KCrBr3 (potassium chromium bromide) (P-1, triclinic) by r2SCAN+rVV10 => calculated band gap 1.23 eV
Cs2HgSnPo4 (I-42m, tetragonal) by DFT-HSE06 => calculated band gap 0.90 eV
Os-V-Ga compound Os2VGa (Fm-3m, cubic) by DFT-r2SCAN => calculated band gap 0.00 eV
scheelite hafnium germanate by HSE06+D3 => calculated band gap 6.35 eV
Cs2SnF6 (cesium hexafluorostannate) (P-3m1, trigonal) by DFT-HSE06 => calculated band gap 8.11 eV
Li3Sr5Ag (I4mm) by DFT-PBE => calculated band gap 0.00 eV
Li-Ca-Bi compound LiCaBi (Pnma, orthorhombic) by r2SCANh => calculated band gap 1.33 eV
CrF3 (R-3c) by r2SCAN+U => calculated band gap 3.56 eV
Li2Sc2CS2 (R-3m, rhombohedral) by DFT-r2SCAN => calculated band gap 0.90 eV
O3-type potassium chromite by DFT-HSE06 => calculated band gap 4.81 eV
Sr3Mg2Cu2P4 (strontium magnesium copper phosphide) (P-3m1, trigonal) by DFT-HSE06 => calculated band gap 0.98 eV
BaSiOTe2 (P212121, orthorhombic) by HSE06+D3 => calculated band gap 2.68 eV
Be4In5Al3S16 (P-1) by r2SCANh => calculated band gap 2.74 eV
SrFe2O4 (strontium iron oxide) (Ama2, orthorhombic) by DFT-r2SCAN => calculated band gap 2.61 eV
Ag3I2Br (Pmmm) by r2SCAN+rVV10 => calculated band gap 0.97 eV
K-Pt-Tl compound KPtTl (Pnma, orthorhombic) by DFT-r2SCAN => calculated band gap 0.00 eV